According to HSE06 with spin–orbit coupling, the interface of Hg<sub>0.5</sub>Zn<sub>0.5</sub>S with Ge grown on Ge(110) (remark: this method failed a lab check: barrier for electrons) has an electron barrier from the first layer into the second of 0.630 eV. According to HSE06 with spin–orbit coupling, the interface of Zn<sub>0.1875</sub>Mg<sub>0.8125</sub>S with Ge grown on Ge(110) (remark: this method failed a lab check: barrier for electrons) has an electron barrier from the first layer into the second of -0.414 eV. According to HSE06 with spin–orbit coupling, In0.9375Al0.0625As0.875Sb0.125/In0.9375Al0.0625As0.75Sb0.25 on GaSb(001) has an electron barrier from the first layer into the second of 0.0509 eV, a hole barrier from the first layer into the second of -0.126 eV, a calculated first layer's gap of 0.250 eV and a calculated second layer's gap of 0.175 eV. According to HSE06 with spin–orbit coupling, In0.6875Al0.3125As/GaAs0.25Sb0.75 on InP(110) has an electron barrier from the first layer into the second of 0.364 eV, a hole barrier from the first layer into the second of -0.720 eV, a calculated first layer's gap of 1.02 eV and a calculated second layer's gap of 0.669 eV. According to HSE06 with spin–orbit coupling, GaSb/In0.8125Al0.1875As on GaSb(001) has an electron barrier from the first layer into the second of -0.659 eV, a hole barrier from the first layer into the second of 0.618 eV, a calculated first layer's gap of 0.589 eV and a calculated second layer's gap of 0.548 eV. According to HSE06 with spin–orbit coupling, the interface of In<sub>0.25</sub>Ga<sub>0.75</sub>As<sub>0.75</sub>P<sub>0.25</sub> with In<sub>0.0625</sub>Al<sub>0.4375</sub>Ga<sub>0.5</sub>As grown on GaAs(001) has an electron barrier from the first layer into the second of 0.427 eV, a hole barrier from the first layer into the second of 0.192 eV, a calculated first layer's gap of 1.23 eV and a calculated second layer's gap of 1.85 eV. At the HSE06 with spin–orbit coupling level, the interface of GaAs<sub>0.6875</sub>P<sub>0.3125</sub> with Al<sub>0.4375</sub>Ga<sub>0.5625</sub>As<sub>0.75</sub>P<sub>0.25</sub> grown on In<sub>0.5625</sub>Ga<sub>0.4375</sub>P(001) shows an electron barrier from the first layer into the second of 0.125 eV, a hole barrier from the first layer into the second of 0.252 eV, a calculated first layer's gap of 1.45 eV and a calculated second layer's gap of 1.83 eV. At the HSE06 with spin–orbit coupling level, the interface of GaP with Al<sub>0.8125</sub>Ga<sub>0.1875</sub>P grown on GaP(001) shows an electron barrier from the first layer into the second of -0.493 eV, a hole barrier from the first layer into the second of 0.483 eV, a calculated first layer's gap of 2.22 eV and a calculated second layer's gap of 2.21 eV. At the HSE06 with spin–orbit coupling level, the interface of GaAs with In<sub>0.375</sub>Al<sub>0.25</sub>Ga<sub>0.375</sub>As grown on GaAs(001) shows an electron barrier from the first layer into the second of -0.0866 eV, a hole barrier from the first layer into the second of -0.0152 eV, a calculated first layer's gap of 1.30 eV and a calculated second layer's gap of 1.20 eV. According to HSE06 with spin–orbit coupling, the interface of GaAs with In<sub>0.5625</sub>Al<sub>0.4375</sub>P grown on In<sub>0.5625</sub>Al<sub>0.4375</sub>P(001) has an electron barrier from the first layer into the second of 0.261 eV, a hole barrier from the first layer into the second of 0.742 eV, a calculated first layer's gap of 1.18 eV and a calculated second layer's gap of 2.19 eV. At the HSE06 with spin–orbit coupling level, the interface of Zn<sub>0.4375</sub>Cd<sub>0.25</sub>Mg<sub>0.3125</sub>S with ZnS<sub>0.1875</sub>Se<sub>0.8125</sub> grown on ZnSe(001) shows an electron barrier from the first layer into the second of 0.0363 eV, a hole barrier from the first layer into the second of -0.785 eV, a calculated first layer's gap of 3.15 eV and a calculated second layer's gap of 2.40 eV. In the lab, the interface of Ge with Si shows a conduction band offset of 0.15 eV (in size, n-n heterojunction, mostly alloyed junctions, I-V and C-V) and a valence band offset of 0.22 eV (in size, strained Si on Ge(001), XPS). At the HSE06 with spin–orbit coupling level, Ge/Si on Si0.375Ge0.625(001) shows an electron barrier from the first layer into the second of -0.702 eV, a hole barrier from the first layer into the second of 0.719 eV, a calculated first layer's gap of 0.695 eV and a calculated second layer's gap of 0.711 eV. At the HSE06 with spin–orbit coupling level, Zn0.4375Cd0.5625Se/Zn0.625Cd0.3125Mg0.0625Se on InP(001) shows an electron barrier from the first layer into the second of 0.228 eV, a hole barrier from the first layer into the second of 0.00378 eV, a calculated first layer's gap of 1.68 eV and a calculated second layer's gap of 1.92 eV. According to HSE06 with spin–orbit coupling, the interface of In<sub>0.1875</sub>Al<sub>0.3125</sub>Ga<sub>0.5</sub>Sb with In<sub>0.9375</sub>Ga<sub>0.0625</sub>As<sub>0.875</sub>Sb<sub>0.125</sub> grown on Al<sub>0.875</sub>Ga<sub>0.125</sub>Sb(001) has an electron barrier from the first layer into the second of -1.13 eV, a hole barrier from the first layer into the second of 0.330 eV, a calculated first layer's gap of 0.880 eV and a calculated second layer's gap of 0.0807 eV. At the HSE06 with spin–orbit coupling level, Al0.25Ga0.75Sb/InAs on AlAs0.125Sb0.875(001) shows an electron barrier from the first layer into the second of -1.10 eV, a hole barrier from the first layer into the second of 0.485 eV, a calculated first layer's gap of 0.885 eV and a calculated second layer's gap of 0.274 eV. At the a dielectric-dependent hybrid with spin–orbit coupling level, PbHfO3/SrZrO3 on PbHfO3(001) (remark: this method failed a lab check: barrier for electrons) shows an electron barrier from the first layer into the second of 1.22 eV. At the HSE06 with spin–orbit coupling level, Al0.25Ga0.75N/Al0.0625Ga0.9375N on GaN(10−10) shows an electron barrier from the first layer into the second of -0.179 eV, a calculated first layer's gap of 3.62 eV and a calculated second layer's gap of 3.32 eV. At the HSE06 with spin–orbit coupling level, GaP/AlAs0.125P0.875 on GaP(001) shows an electron barrier from the first layer into the second of -0.616 eV, a hole barrier from the first layer into the second of 0.472 eV, a calculated first layer's gap of 2.22 eV and a calculated second layer's gap of 2.07 eV. According to a dielectric-dependent hybrid with spin–orbit coupling, the interface of KTaO<sub>3</sub> with Ba<sub>0.5</sub>Pb<sub>0.5</sub>Sn<sub>0.25</sub>Ti<sub>0.75</sub>O<sub>3</sub> grown on Ba<sub>0.5</sub>Pb<sub>0.5</sub>Zr<sub>0.5</sub>Ti<sub>0.5</sub>O<sub>3</sub>(001) (remark: this method failed a lab check: barrier for electrons) has an electron barrier from the first layer into the second of -0.375 eV. At the a dielectric-dependent hybrid with spin–orbit coupling level, the interface of KTa<sub>0.75</sub>Nb<sub>0.25</sub>O<sub>3</sub> with Ba<sub>0.5</sub>Sr<sub>0.5</sub>TiO<sub>3</sub> grown on SrTiO<sub>3</sub>(001) (remark: this method failed a lab check: barrier for electrons) shows an electron barrier from the first layer into the second of 0.207 eV. According to HSE06 with spin–orbit coupling, the interface of Cd<sub>0.125</sub>Mg<sub>0.875</sub>S<sub>0.625</sub>Se<sub>0.375</sub> with In<sub>0.625</sub>Al<sub>0.375</sub>As<sub>0.5625</sub>P<sub>0.4375</sub> grown on InP(110) (remark: this method failed a lab check: barrier for electrons) has an electron barrier from the first layer into the second of -0.263 eV. At the HSE06 with spin–orbit coupling level, the interface of Ge with Si<sub>0.1875</sub>Ge<sub>0.6875</sub>Sn<sub>0.125</sub> grown on Ge(110) shows an electron barrier from the first layer into the second of -0.0304 eV, a hole barrier from the first layer into the second of -0.0820 eV, a calculated first layer's gap of 0.716 eV and a calculated second layer's gap of 0.604 eV. At the a dielectric-dependent hybrid with spin–orbit coupling level, La0.5Bi0.5LuO3/LaLuO3 on La0.5Bi0.5LuO3(001) (remark: this method failed a lab check: barrier for electrons) shows an electron barrier from the first layer into the second of 2.23 eV. According to HSE06 with spin–orbit coupling, the interface of GaSb with In<sub>0.5625</sub>Al<sub>0.4375</sub>As<sub>0.3125</sub>Sb<sub>0.6875</sub> grown on GaSb(001) has an electron barrier from the first layer into the second of -0.0462 eV, a hole barrier from the first layer into the second of 0.240 eV, a calculated first layer's gap of 0.589 eV and a calculated second layer's gap of 0.783 eV.